clean W(110), surface W atom (bonded to 10 W, and to Cl of the adsorbate; level with the adsorbate-free surface's top heavy atom; one of 4 alike) beside reacted SiH2Cl2 (split into SiH2 (on W) and 2 × Cl (on W)), 0.88 nm⁻² coverage by PBEsol ΔSCF on r2SCAN+rVV10 geometries (remark: its lab check passed, but had no case like this; other products may be lower) -> binding energy of the W 4f7/2 photoemission line (zero at the Fermi level, calibrated using one measured line) 31.28 eV, W 4f7/2 relative binding energy (substrate line set to zero) -0.11 eV